| crystal | space group | system | lab value | functional | result |
|---|---|---|---|---|---|
| MgCdZn2O4 | I-4m2 | gallium dopant on a cadmium site, 1 of 5 replaced | - | hybrid DFT (HSE06) | calculated widest gap near the Fermi level 1.929 eV; calculated gap between filled and empty levels 0.000 eV |
| CuCdBi | F-43m | - | - | MACE-MPA-0 (machine-learned potential) | bulk modulus 55 GPa |
| NbW3S5Te3 | P3m1 | antimony dopant on a tellurium site (site 1 of 3), 1 of 12 replaced | - | rev-vdW-DF2 | density of states within about 0.4 eV of the Fermi level 0.396 states/eV per atom |
| Na2BeGeSe4 | I-4 | aluminum dopant on a germanium site, 1 of 4 replaced | - | hybrid DFT (HSE06) | calculated gap between filled and empty levels 0.000 eV |
| CoPt | P4/nmm | (100)-oriented surface, 10.7 Å thick | bulk CoPt (P4/mmm): band gap = 0 eV (metallic, no gap) | hybrid DFT (HSE06) | calculated band gap 0.0 eV |
| MnP-type PdSi | Pnma | (110)-oriented surface, 8.7 Å thick | - | DFT (PBEsol) | surface energy 1.6 J/m² |
| InCu3Au4Sn4 | C2/m | (100)-oriented surface, 19.9 Å thick | - | r²SCAN+SOC | work function 4.6 eV |
| Au3Ag7In2 | P2/m | zinc dopant on an indium site, 1 of 4 replaced | - | DFT (r2SCAN) | density of states within about 0.4 eV of the Fermi level 0.274 states/eV per atom |